DFT results

Within r2SCAN+rVV10, YInSe3 (space group Pnma) is found to have a volume of 26 Å³/atom.

Within r2SCAN, ordered Hf0.75Zr0.25O2 (1 1 -2) (space group P-1) is found to have an ionization energy of 6.8 eV.

Within r2SCAN+rVV10, CuCrAs2Se6 (space group C2) is found to have a barrier to sliding of 1.65 meV/Å² and a barrier to sliding, at the harder gap if there are two of 1.65 meV/Å².

Na2In2SiS6 (space group Cc) was studied in r2SCAN, where its density equals 2.97 g/cm³, its energy above competing phases equals -17 meV/atom and its cohesive energy equals 3.70 eV/atom. When it is measured, the density is 3.065 g/cm³ (monoclinic, single crystal, calculated from cell, X-ray).

Within r2SCAN, a He interstitial defect in Hf2TiC3 (space group P-3m1) is found to have a change of the cell's net moment with one He atom added of 0.00 μB.

Within r2SCAN+U, MnPd3O6 (space group Cmmm) is found to have a bulk modulus of 198 GPa.

Within r2SCAN, Be15CoS16 (space group I-43m) is found to have a volume of 15 Å³/atom.

Within r2SCAN, LiZn3Ga (space group Cmcm) is found to have a net magnetic moment of 0.0 μB/atom.

A Na interstitial defect in Sr2Hf3O8 (space group C2/m) was studied in the study of a defect (r2SCAN, against HSE06's band edges, with one trapped carrier's self-interaction removed), where its defect's formation energy in mid-gap, under the growth that favours it equals -0.79 eV and its interstitial's formation energy in mid-gap, from its element equals -0.79 eV.

A Cu interstitial defect in ordered ZnSe0.25S0.75 (space group R3m) was studied in a hydrogen-like model (on r2SCAN's band mass) (remark: a hydrogen-like estimate), where its defect's donor level, below the conduction-band bottom equals 0.03 eV and its defect's deepest level, from the nearer band edge equals 0.03 eV.

Within a hydrogen-like model (on r2SCAN's band mass), Ga on Ge's site in pyrite-type GeN2 (space group Pa-3) (remark: a hydrogen-like estimate) is found to have a defect's deepest level, from the nearer band edge of 0.05 eV and a defect's acceptor level, above the valence-band top of 0.05 eV.

Mg2CdO3 (space group P-3m1) was studied in r2SCAN, where its depth of the self-trapped hole's level equals 1.20 eV and its hole self-trapping energy equals 0.383 eV.

Within r2SCAN, Y2Ni15Cu2 (11-23) (space group R-3m) is found to have a surface energy of 2.1 J/m2.

NaHoGeO4 (space group Pnma) was studied in r2SCAN, where its mean linear thermal expansion at 300 K in the full quasi-harmonic approximation by r2SCAN equals 8.8 10⁻⁶/K and its share of the positive part of the expansion at 300 K that modes with a negative Grüneisen parameter cancel, by r2SCAN equals 3 %.

Within r2SCAN, TiNiGe (space group Pnma) is found to have a formation energy of -0.7 eV/atom.

SrRh2B2 (space group Fddd) (temperature: 1600) was studied in PET-MAD corrected by r2SCAN, by classical dynamics at 300 K, where its linear thermal expansion at 300 K in dynamics under a potential corrected by DFT equals 8.9 10⁻⁶/K.

Within r2SCAN, the (11-21) surface of Pt3Be2 (space group P-3m1) is found to have a surface energy of 2.2 J/m2.

Within r2SCAN+D4, 1T-hafnium(IV) telluride (space group P-3m1) is found to have a density of 7.62 g/cm³, an energy above competing phases of -133 meV/atom and a states at Fermi level of 0.10 per eV per atom.

Lu2MgTe4 (1 1 1) (space group P2/m) was studied in r2SCAN+rVV10, where its surface energy equals 0.5 J/m2.

tetraiodogermane (space group P2_1/c) was studied in r2SCAN+rVV10, where its net magnetic moment equals 0.0 μB/atom.

The (112) surface of Sb2OSe2 (space group P4/nmm) was studied in r2SCAN+D4 (remark: perhaps lowered by a distortion), where its surface energy equals 0.2 J/m2.

Sb3AsTe6 (space group Pmc21) was studied in r2SCAN+rVV10, where its volume equals 33 Å³/atom.

Within HSE06, double perovskite Sr2NdBiO6 (remark: 4f levels left out) is found to have a calculated band gap of 3.6 eV.

Ru at infinite dilution in ScHf6N8 (space group Fm-3m) was studied in r2SCAN, where its heat of solution of Ru equals 1.07 eV, its heat of solution of Ru at saturation equals 1.07 eV and its change of volume by one atom of Ru equals -3.8 Å³.

Ti3N2 (0 0 1) (space group Immm) was studied in the study of adsorption in HSE06+D4 (starting from r2SCAN's structures), where its adsorption energy of O by HSE06+D4 equals -3.13 eV.

Within r2SCAN, Ni5GeSi (3 1 2) (space group P4/mmm) (spin-paired calculation) is found to have a surface energy of 2.0 J/m2.

ScTi5N4 (1 1 -2) (space group C2/m) was studied in r2SCAN, where its work function equals 3.2 eV.

Ca4Ni3C4N (2 0 1) (space group C2/m) was studied in RPBE, where its adsorption energy of H by RPBE equals -0.838 eV, its adsorption energy of CO by RPBE equals -1.31 eV and its adsorption energy of H less that of CO by RPBE equals 0.47 eV.

CaPt3Ga2 (space group P6/mmm) was studied in the RPA on formation and cohesion (on r2SCAN's orbitals), where its formation energy by the RPA equals -0.89 eV per atom and its cohesive energy by the RPA equals 4.84 eV per atom.

Within r2SCAN, YbPdH3 (space group Pm-3m) is found to have a density of 9.35 g/cm³, an energy above competing phases of 13 meV/atom, a cohesive energy of 3.20 eV/atom and a states at Fermi level of 0.30 per eV per atom.

Pb2MoO5 (space group C2/m) was studied in r2SCAN, where its shear modulus equals 16 GPa and its Young's modulus equals 42 GPa.

A H interstitial defect in InGeSe3 (space group P-31m) was studied in r2SCAN+rVV10, against HSE06's band edges, where its defect's deepest level, from the nearer band edge equals 0.24 eV, its defect's donor level, below the conduction-band bottom equals 0.24 eV, its defect's acceptor level, above the valence-band top equals 1.15 eV and its formation energy of interstitial H⁺ at the valence-band top equals 0.48 eV.